Computed values

With SevenNet-0 (machine-learned potential), we obtain for Fe4Ga4SiGe (C2/m) (remark: not the ground state) a compression modulus of 97 GPa.